Simulation summary

- tetragonal La₃Cu₂Zn(110) surface (P4/mmm), 5.1 Å film: vdW-DF3-opt2 (remark: doubtful: it includes the strain energy of another functional's geometry) surface energy γ 1.0 J m⁻²
- rhombohedral MgHgI₂(112̄0) surface (R3̄m), 8.2 Å film: PBEsol (remark: doubtful: the cells may differ in a second way, such as a distortion that only some of them made, so their differences needn't come from the stated change) surface energy γ 0.1 J m⁻²